Computed values

We ran PBE on HfTa2O6 (10-10) [P-3m1] (film 9.4 angstroms in thickness) and found that its E_vac − E_F is 4.12 eV.
We ran PBEsol on Ti2AgZn (110) [P4/mmm] (film 4.0 angstroms in thickness) and found that its E_vac − E_F is 4.03 eV.
When a (110)-cut slab of ScRu (roughly 9 Å in thickness, outermost Sc sites occupied by Ti) is calculated with PBE, the E_vac − E_F is 4.37 eV.
When FeCo (11-20) [P-6m2] (film 7.3 angstroms in thickness) is calculated with PBEsol (remark: doubtful), the E_vac − E_F is 4.65 eV.
We ran PBE on NbWMo (010) [Fmm2] (film 11.3 angstroms in thickness) and found that its E_vac − E_F is 4.73 eV.
We ran LDA on IrNiSi2 (110) [Pmm2] (film 8.9 angstroms in thickness) and found that its E_vac − E_F is 5.06 eV.
We ran PBE on the (001) surface of tetragonal WSi2 [I4/mmm] (11.7 Å film) and found that its E_vac − E_F is 4.47 eV. In the lab, WSi2 (I4/mmm) shows a work function of 4.7 eV (300 K).
We ran AM05 on AgCuIn4 (100) [I422] (film 10.2 angstroms in thickness) and found that its E_vac − E_F is 3.70 eV.
We ran rev-vdW-DF2 on a two-dimensional structure of TaWMo2S8 [Cm] (thickness of 2 layers) and found that its E_vac − E_F is 5.97 eV.
When TiVGe2Si2 (100) [C2] (film 6.2 angstroms in thickness) is calculated with PBEsol, the E_vac − E_F is 4.32 eV.
When Co2NiSi6 (100) [I4/mmm] (film 3.8 angstroms in thickness) is calculated with PBE, the E_vac − E_F is 4.71 eV.
When Heusler TiFe2Sn (110) (film 6.3 angstroms in thickness) is calculated with r2SCAN (remark: doubtful), the E_vac − E_F is 4.34 eV.